Compound, Space group, Theory, Remark, Result
LiSrGaP2, C2/m, DFT (r2SCAN), -, principal component of the electric field gradient at the lithium site -0.055 ×10²¹ V/m²; EFG asymmetry (Li) 0.74; Li quadrupolar coupling constant CQ (absolute value) 0.053 MHz; highest zero-field quadrupole resonance frequency of the Li nuclei 0.029 MHz; principal component of the electric field gradient at the strontium site 5.62 ×10²¹ V/m²; EFG asymmetry (Sr) 0.57
Sr2ErPaS6, P2_1/c, hybrid DFT (HSE06), 4f levels left out, computed Eg 3.20 eV